{"formula": "In-Ga-Zn oxide (amorphous, 1:4:1 metal atomic ratio)", "case": "Ga atom (bonded to 5 O; to 6 O without the defect; 2.31 Å from the defect) at an O vacancy holding two H (charge 0; as two H on metals; the missing O was bonded to 1 In, 1 Ga and 2 Zn; nearest metals Zn at 1.9 Å, Zn at 2.0 Å, In at 2.2 Å, Ga at 2.3 Å and Ga at 3.6 Å)", "xc": "HSE06 on r2SCAN geometries", "remark": "such values missed their lab check; a learned potential made the glass; includes a lasting rearrangement of the glass", "C_Q (e²qQ/h) of ⁷¹Ga [MHz]": -9.5}